First-principles data

formula & space group & case & theory & remark & substitution energy [eV] \\
\hline
wurtzite ZnS & P63mc & Ca substituting for Zn, 1 in 18 & HSE06 & doubtful: it includes the strain energy of another functional's geometry & -1.62 \\
Ga$_4$NPAs$_2$ & I$\bar{4}$2m, tetragonal & Pb-on-Ga substitution (Pb$_{\mathrm{Ga}}$), on 1 of 16 sublattice sites & HSE06 & doubtful: it includes the strain energy of another functional's geometry & 2.42 \\
Cd$_3$Zn$_3$Se$_5$Te & Cm, monoclinic & Al-on-Cd substitution (Al$_{\mathrm{Cd}}$) (site 2 of 3), on 1 of 9 sublattice sites & HSE06 & doubtful: it includes the strain energy of another functional's geometry & 0.81 \\
CdHg$_2$S$_3$ & C2, monoclinic & Zn-on-Hg substitution (Zn$_{\mathrm{Hg}}$), on 1 of 8 sublattice sites & r²SCAN+D3(BJ) & - & -0.79 \\
CaScCuS$_3$ & Cmcm, orthorhombic & Pb-on-Sc substitution (Pb$_{\mathrm{Sc}}$), on 1 of 6 sublattice sites & PBEsol & - & 5.12 \\
trigonal HfTaS₂Se₂ & P3m1 & substitutional phosphorus impurity at the sulfur site (PS) (next to 3 Hf), substitution level 1/8 & PET-OMat-S (machine-learned potential) & doubtful: it includes the strain energy of another functional's geometry & 2.12 \\
LaCu$_2$Sb$_2$Se$_2$O$_4$ & I4/mmm, tetragonal & Au-on-Cu substitution (Au$_{\mathrm{Cu}}$), on 1 of 8 sublattice sites & r2SCAN & doubtful: it includes the strain energy of another functional's geometry & 0.92 \\
CaCrF$_5$ & C2/m, monoclinic & Ni-on-Cr substitution (Ni$_{\mathrm{Cr}}$) (site 1 of 2), on 1 of 4 sublattice sites & WC & doubtful: it includes the strain energy of another functional's geometry & 4.08 \\
Mg$_2$TiPd$_9$ & P4/mmm, tetragonal & W-on-Ti substitution (W$_{\mathrm{Ti}}$), on 1 of 4 sublattice sites & optPBE-vdW & doubtful & 1.93 \\
Zr$_4$MnRh$_3$ & P4/mmm, tetragonal & Ta-on-Zr substitution (Ta$_{\mathrm{Zr}}$) (8-fold site), on 1 of 16 sublattice sites & HSE06 & - & 1.26 \\
HfNb$_2$C$_3$ & P$\bar{3}$m1, trigonal & W-on-Nb substitution (W$_{\mathrm{Nb}}$), on 1 of 8 sublattice sites & PET-OMat-S (machine-learned potential) & - & 1.31 \\
Ir$_5$InAl$_4$ & P4/mmm, tetragonal & Tl-on-In substitution (Tl$_{\mathrm{In}}$), on 1 of 4 sublattice sites & TM & doubtful: it includes the strain energy of another functional's geometry & 1.33 \\
Hf$_2$FeIr & Fm$\bar{3}$m, cubic & Mn-on-Fe substitution (Mn$_{\mathrm{Fe}}$), on 1 of 8 sublattice sites & r2SCAN & - & 0.24 \\
Mg$_3$RuO$_6$ & R$\bar{3}$, rhombohedral & Os-on-Ru substitution (Os$_{\mathrm{Ru}}$) (site 2 of 2), on 1 of 4 sublattice sites & r2SCAN & doubtful & -1.89 \\
rhombohedral potassium metaniobate & R3m, rhombohedral & Se-on-Nb substitution (Se$_{\mathrm{Nb}}$), on 1 of 9 sublattice sites & r2SCAN & - & 9.51 \\
Co$_2$ZrSi$_2$ & I4/mmm, tetragonal & W-on-Zr substitution (W$_{\mathrm{Zr}}$), on 1 of 5 sublattice sites & r²SCAN+rVV10 & - & 3.50 \\
CrB-type yttrium monosilicide & Cmcm, orthorhombic & In-on-Si substitution (In$_{\mathrm{Si}}$), on 1 of 16 sublattice sites & r2SCAN & - & 0.89 \\
Ru$_3$Al$_2$B$_2$ & Cmmm, orthorhombic & Si-on-Al substitution (Si$_{\mathrm{Al}}$), on 1 of 10 sublattice sites & r2SCAN & - & 0.65 \\
Zn7S4Se3 & R3m & Te substituting for Se (site 1 of 3), 1 in 9 & optB88-vdW & doubtful: it includes the strain energy of another functional's geometry & 0.84 \\
Hf$_5$Zr$_2$N$_2$ & C2/m, monoclinic & O-on-N substitution (O$_{\mathrm{N}}$), on 1 of 8 sublattice sites & r²SCAN+D3(BJ) & doubtful: it includes the strain energy of another functional's geometry & -1.69 \\
CaAg$_2$In$_5$ & Immm, orthorhombic & Cu-on-Ag substitution (Cu$_{\mathrm{Ag}}$), on 1 of 6 sublattice sites & N12 & doubtful: it includes the strain energy of another functional's geometry & 0.04 \\
WFe$_2$Al & P4/mmm, tetragonal & Sn-on-Al substitution (Sn$_{\mathrm{Al}}$), on 1 of 8 sublattice sites & PBEsol & - & 1.70 \\
BaLaAu$_4$ & I$\bar{4}$m2, tetragonal & Cu-on-Au substitution (Cu$_{\mathrm{Au}}$) (site 1 of 2), on 1 of 20 sublattice sites & r²SCAN+SOC & doubtful: it includes the strain energy of another functional's geometry & 0.77 \\
vanadium(II) selenide & Cmcm, orthorhombic & Pt-on-vanadium substitution (Pt$_{\mathrm{V}}$), on 1 of 16 sublattice sites & PBEsol & doubtful & 1.56 \\
CdPSe2S & - & Sb substituting for Se in a sheet, 1 in 12 & N12 & doubtful: it includes the strain energy of another functional's geometry & 1.50 \\
B1 hafnium(IV) carbide & - & Pt-on-Hf substitution (Pt$_{\mathrm{Hf}}$), on 1 of 16 sublattice sites & r2SCAN & - & 5.22 \\
Ca2Pt3AlSi4 & C222 & Ni substituting for Pt (4-fold site), 1 in 9 & PET-OMat-S (machine-learned potential) & - & 1.03 \\
pentamolybdenum trisilicide & C2/c, monoclinic & Au-on-Mo substitution (Au$_{\mathrm{Mo}}$) (6-fold site), on 1 of 20 sublattice sites & PBEsol & - & 2.22 \\
Ir2Pt & P-3m1 & Ag substituting for Pt, 1 in 9 & PET-OMat-S (machine-learned potential) & - & 0.77 \\
B-type scandium sesquioxide & C2/m, monoclinic & Se-on-O substitution (Se$_{\mathrm{O}}$) (site 3 of 5), on 1 of 27 sublattice sites & PBEsol & - & 5.50 \\
Sc$_2$TiInO & P4/mmm, tetragonal & W-on-Ti substitution (W$_{\mathrm{Ti}}$), on 1 of 6 sublattice sites & r2SCAN & - & 2.19 \\
dinickel boride & I4/mcm, tetragonal & Cl-on-B substitution (Cl$_{\mathrm{B}}$), on 1 of 8 sublattice sites & HSE06 & - & 3.62 \\